When the Te_C defect in 4H-SiC (4H phase, neutral defect at the cubic (k) C site, averaged over crystal directions) is calculated with HSE06 (partly with r²SCAN force constants) + T-matrix and Boltzmann transport (remark: the same calculation in r2SCAN missed its lab check; rough, as it's largely extrapolated to long waves; from a small supercell, whose images affect the defect strongly), the κ_L at 300 K with 1 × 10²¹ defects/cm³ is 44.6 W/m-K.